r2SCAN+D4+SOC predicts that KCaI2Br in P1 (+1% biaxial strain in the (001) plane) has a calculated electronic band gap of 4.53 eV.

HSE06 hybrid DFT gives TiCuAl3 in P3m1 a K_0 of 98 GPa.

mBEEF predicts that orthorhombic Al2Ga3P3Sb2 in Imm2 has a hole conductivity effective mass (directional harmonic mean) of 0.266 m_e.

DFT (PBEsol) gives tetragonal GeNbTi in I4/mmm (lattice fixed to that of TiVGe) (remark: without LO-TO splitting) a maximum zone-center phonon frequency (no LO-TO splitting) of 362 cm^-1.

DD-RSH-CAM gives monoclinic AsF8MgO2V in Cm (lattice fixed to that of MgNbVO2F8) a calculated electronic band gap of 7.97 eV.

optB86b-vdW predicts that monoclinic Hg6SSe2Te3 in C2 has a calculated electronic band gap of 0.00 eV.

SevenNet-0 (machine-learned potential) gives rhombohedral F6NaRh in R-3 (-2.4% (0001) biaxial strain) (remark: doubtful: it relaxed to a cell whose proportions differ from the given one's by over 8%) a cell volume per atom of 15.5 Å^3/atom.

DFT (PBEsol) predicts that rhombohedral Mo2V3 in R-3m has a K_0 of 230 GPa.